- Pt6FeCr (P4/mmm): DFT-r2SCAN net magnetization 0.00 μ_B/atom
- Au2Pd5V (Pbam): DFT-r2SCAN net magnetization 0.25 μ_B/atom
- α-CoSO4: r2SCAN+U net magnetization 0.00 μ_B/atom
- CuRaTe2O7 (Ama2): DFT-r2SCAN net magnetization 0.00 μ_B/atom
- TaMn2Pd9 (P4/mmm): DFT-r2SCAN net magnetization 0.00 μ_B/atom
- NiMgRb2F6 (P4/mmm): r2SCAN+U net magnetization 0.00 μ_B/atom
- GdSi2 (P6/mmm): DFT-r2SCAN net magnetization 0.00 μ_B/atom
- PtLa4Si3 (Pmm2): DFT-r2SCAN net magnetization 0.14 μ_B/atom
- WMnYRbO6 (P21): r2SCAN+U net magnetization 0.00 μ_B/atom
- PaRb6O6 (R-3): DFT-r2SCAN net magnetization 0.08 μ_B/atom
- FeGd2SbO7 (Imma): r2SCAN+U net magnetization 0.00 μ_B/atom
- PuYTlCl6 (P-31c): r2SCAN+U net magnetization 0.67 μ_B/atom